Computed values

AsP5, neutral P monovacancy (V_P) (site 4 of 5) in a sheet, supercell of 30 atoms by LAK (remark: doubtful) -> ionization potential 5.48 eV
monoclinic Ca2Ni3O8 (No. 12), (110)-oriented surface, t_film = 5.0 Å by GGA-PBEsol -> ionization potential 4.98 eV
monoclinic ordered Mg0.25Zn0.75S (No. 8), (010)-oriented surface, t_film = 9.6 Å by SG4 -> ionization potential 6.03 eV
triclinic H3CdSI3 (No. 1), isolated sheet, number of layers: 2 by HISS (remark: doubtful) -> ionization potential 6.12 eV
silicon dioxide, (10-11)-cut slab, ≈14-Å-thick layer by WC -> ionization potential 6.68 eV
orthorhombic cesium tribromide (No. 62), (010)-oriented surface, t_film = 13.1 Å by r²SCAN -> ionization potential 6.31 eV
HfTiPt2Se8, Nb substituting for Pt (site 1 of 2) in a sheet, 1 in 4 by AM05 -> ionization potential 4.92 eV
trigonal BaIrSbO6 (No. 149), (11-20)-oriented surface, t_film = 8.0 Å by HISS (remark: doubtful: the run may have ended in a false, metastable or unconverged electronic or spin state) -> ionization potential 5.97 eV
rhombohedral germanium phosphide (No. 166), isolated sheet, number of layers: 2 by MS1 -> ionization potential 5.41 eV
orthorhombic FrNa2Bi (No. 59), (010)-oriented surface, t_film = 7.6 Å by HSE (remark: doubtful: this k-mesh is coarse for a metal) -> ionization potential 2.90 eV
ScCuSnS3 (Cmc21), (110) surface, 10.8 Å film by r²SCAN+SOC -> ionization potential 5.24 eV
PtTeSe4, isolated sheet by SG4 -> ionization potential 4.95 eV
ordered MoS1.5Te0.5, isolated sheet by rev-vdW-DF2 (remark: doubtful) -> ionization potential 6.12 eV
Na2Tl3Br5 (C2/m), (110) surface, 8.4 Å film by r²SCAN+SOC -> ionization potential 5.84 eV
Cu2SnCl6 (R3), sheet, 2 layers by HSE06+D3 (remark: doubtful) -> ionization potential 6.98 eV
trigonal ordered In0.5Al0.5P0.75As0.25 (No. 156), (11-20)-oriented surface, t_film = 10.1 Å by DFT-LDA -> ionization potential 5.56 eV